amorphous Ta2O5 surface bearing 4.7 OH groups per nm², reaction O-H* + Hf(MeCp)2Me(OMe) → O-Hf(MeCp)2(OMe)* + CH4 (Hf(MeCp)2Me(OMe) = methoxo(methyl)bis(methylcyclopentadienyl)hafnium), cell footprint 1.27 nm² / r2SCAN+rVV10 (remark: this method missed its lab check on barriers; one patch of a glass that a learned potential made; the slab has a lower form) / E_TS relative to the separated reactants: -1.39 eV
NH2/NH-terminated amorphous Si3N4 (4.3 NH2/nm², 4.3 NH/nm²), reaction N-H* + Ru(EtCp)(dmpd) → N-Ru(dmpd)* + EtCpH (Ru(EtCp)(dmpd) = (2,4-dimethylpentadienyl)(ethylcyclopentadienyl)ruthenium) at a full inhibitor layer of acetic acid (bound by AcOH + NH2* → C2H3O2* + NH3; 4.3 per nm²), cell footprint 1.16 nm² / ωB97M-V//r2SCAN+rVV10 (remark: not checked against measurements; a spectator ligand has slipped on or left its metal; its edge-sharing tetrahedra may be unusually reactive; one patch of a glass that a learned potential made; the slab has a lower form) / E_TS relative to the separated reactants: 2.69 eV / transition-state energy relative to the adsorbed state: 3.80 eV / shift of the transition-state energy by the inhibitor, inhibited less uninhibited surface, each at its best site: 1.25 eV / E(adsorbed products) − E(separated reactants): 2.72 eV
W (110), bare, reaction MeSO3H → CH3O3S* + H* (by C-H scission; MeSO3H = methanesulfonic acid), cell footprint 1.13 nm² / optB88-vdW//r2SCAN+rVV10 (remark: r2SCAN+rVV10 missed its lab check on barriers; a lower path may exist) / E_TS relative to the separated reactants: -0.36 eV
Si22C22O33H66 supercell representing low-k OSG (SiCOH) with one terminal methyl per Si, reaction Si-CH3 + HCl → Si-Cl + CH4 of one molecule with one Si-CH3 bond, one site picked for a low-lying TS, d(Si–C) = 1.85 Å, attacked Si bound to 2 O + 2 C, leaving C to 3 H + 1 Si, ∠Si–C–X = 111°, 111°, 113° / PBE0-D3(BJ) on r2SCAN+rVV10 geometries (remark: barely checked against measurements; the glass is a bond-switching model; probably about 0.2 eV too low, to judge by coupled cluster on molecules) / ΔE‡ (relative to the separated gas molecule and glass): 1.25 eV / energy barrier relative to the most stable pre-reaction complex at the bond: 1.59 eV
amorphous SiO2 (densified), reaction Si-O + HF → Si-F + H-O of one molecule with one Si-O bond, single 1.65 Å bond picked for low TS energy, attacked Si 4-fold coordinated by O, leaving O 2-fold coordinated by Si, bond angle at that O 124° / rev-vdW-DF2 on r2SCAN+rVV10 geometries (remark: barely checked against measurements; the glass is a bond-switching model; probably about 0.2 eV too low, to judge by coupled cluster on molecules) / ΔE‡ (relative to the separated gas molecule and glass): 0.42 eV / energy barrier relative to the most stable pre-reaction complex at the bond: 0.39 eV
OH-terminated a-MoO3 (4.1 OH/nm²) as a model for molybdenum native oxide, reaction O-H* + HfCl4 → O-HfCl3* + HCl at a full inhibitor layer of 3-hexyne (bound by hexyne + H* → C6H11*; 2.7 per nm²), less one molecule per cell,, cell footprint 1.46 nm² / HSE06-D3(BJ)//r2SCAN+rVV10 (remark: not checked against measurements; a surface atom is drawn up, over an unknown barrier; from a constrained structure, not a true saddle; one patch of a glass that a learned potential made; the products lie above the transition state) / E_TS relative to the separated reactants: -0.69 eV / shift of the transition-state energy by the inhibitor, inhibited less uninhibited surface, each at its best site: -0.18 eV
fluorosilicate glass (SiOF) with 7% F (modelled as Si36F8O68), reaction Si-F + HBr → Si-Br + HF of one molecule with one Si-F bond, lowest found in a search over such bonds / r2SCAN+rVV10 (remark: barely checked against measurements; the glass is a bond-switching model; probably about 0.2 eV too low, to judge by coupled cluster on molecules) / ΔE‡ (relative to the separated gas molecule and glass): 1.39 eV
Ru (0001), bare, reaction [C2H5S]* + Ru(EtCp)2 → EtCp* + [C2H5S]Ru(EtCp) (Ru(EtCp)2 = bis(ethylcyclopentadienyl)ruthenium) at a full inhibitor layer of diethyl sulfide (bound by Et2S → C2H5S* + C2H5*; 2.5 per nm²), cell footprint 1.57 nm² / r2SCAN+rVV10 (remark: not checked against measurements; from a constrained structure, not a true saddle) / E_TS relative to the separated reactants: 1.59 eV / transition-state energy relative to the adsorbed state: 2.39 eV
clean TiN(100) surface, reaction MoCl5 → MoCl4* + Cl* at a full inhibitor layer of hexafluoroacetylacetone (enol) (bound by Hhfac → C5HO2F6* + ½ H2; 2.8 per nm²), cell footprint 1.78 nm² / optB88-vdW//r2SCAN+rVV10 (remark: not checked against measurements; an unconfirmed saddle) / E_TS relative to the separated reactants: 0.44 eV / shift of the transition-state energy by the inhibitor, inhibited less uninhibited surface, each at its best site: 5.51 eV
amorphous Al2O3 surface bearing 7.2 OH groups per nm², reaction O-H* + MoCl5 → O-MoCl4* + HCl at a full inhibitor layer of iodoethane (bound by EtI + H* → C2H5* + HI; 4.5 per nm²), cell footprint 1.11 nm² / HSE06-D3(BJ)//r2SCAN+rVV10 (remark: not checked against measurements; from a constrained structure, not a true saddle; one patch of a glass that a learned potential made; the slab has a lower form) / E_TS relative to the separated reactants: 0.26 eV / transition-state energy relative to the adsorbed state: 1.55 eV / shift of the transition-state energy by the inhibitor, inhibited less uninhibited surface, each at its best site: 1.71 eV
bare Mo(110), reaction MoO2Cl2 → MoO2Cl2* (between the inhibitors) at a full inhibitor layer of 1-hexyne (bound by BuCCH → C6H9* + ½ H2; 5.9 per nm²), less one molecule per cell,, 1.54 nm² cell / r2SCAN+rVV10 (remark: not checked against measurements; the top may be a constrained point on the way into the layer) / E_TS relative to the separated reactants: -0.10 eV / transition-state energy relative to the adsorbed state: 0.54 eV
HfSiO4 glass, reaction Si-O + H2O → Si-OH + H-O of one molecule with one Si-O bond, for one 1.59 Å Si–O bond chosen for a low-energy transition state, attacked Si bonded to 4 O, leaving O bonded to 1 Si and 1 Hf with a bond angle of 117° / rev-vdW-DF2 on r2SCAN+rVV10 geometries (remark: barely checked against measurements; a learned potential made the glass; other bonds change too; probably about 0.2 eV too low, to judge by coupled cluster on molecules; the search is unsure in glasses with a metal; the attacked bond doesn't fully break) / ΔE‡ (relative to the separated gas molecule and glass): -0.18 eV